First-principles data

| crystal | space group | theory | result |
|---|---|---|---|
| IrLi6NaO6 | C2/m | r²SCAN | largest spin moment within a sphere 0.86 μB |
| La8Rh3Ru2 | C2/m | r²SCAN | resistivity times mean free path along worst axis 32.3 ×10⁻¹⁶ Ω m² |
| In2SbTi8 | C2/m | r²SCAN | largest spin moment within a sphere 0.88 μB |
| Bi3Ca6O2 | I4/mmm | r²SCAN+rVV10 | nearest neighbours (Ca–O) 2.28 Å; nearest neighbours (Ca–Bi) 3.24 Å |